Computed values

Ag6TlSe (Cmcm)
functional: DFT-r2SCAN
electrical resistivity of a square nanowire 8 nm wide at 300 K (r2SCAN): 22.8 μΩ-cm

ScMgIr2 (Fm-3m)
functional: DFT-r2SCAN
electrical resistivity of a square nanowire 8 nm wide at 300 K (r2SCAN): 7.0 μΩ-cm

Sm2BiTe (R-3m)
functional: DFT-r2SCAN
electrical resistivity of a square nanowire 8 nm wide at 300 K (r2SCAN): 55.1 μΩ-cm

SmPd4Au5 (P4/m)
functional: DFT-r2SCAN
electrical resistivity of a square nanowire 8 nm wide at 300 K (r2SCAN): 29.6 μΩ-cm